According to HSE06 ΔSCF on r2SCAN geometries, a metal with a share of the trapped electrons at interstitial H (charge -1; with two electrons trapped on metals) in amorphous oxide with a metal composition of In:Ga:Zn = 2:1:2 (remark: not checked against measurements; a learned potential made the glass; most sites may ionize in a larger cell; most sites include a lasting rearrangement of the glass; most sites are probably less stable than at charge +1) has a 1-standard-deviation spread of the Zn 2p XPS chemical shift over the 13 sites at which that atom is zinc of 0.44 eV.

At the HSE06 ΔSCF on r2SCAN geometries level, a metal with a share of the trapped electrons at an O vacancy holding one H (charge -1; with two electrons trapped on metals) in amorphous InGaZnO4 quenched at 3 K/ps (remark: not checked against measurements; a learned potential made the glass; most sites may ionize in a larger cell; most sites are probably less stable than at charge +1) shows a 1-standard-deviation spread of the Zn 2p XPS chemical shift over the 9 sites at which that atom is zinc of 0.19 eV.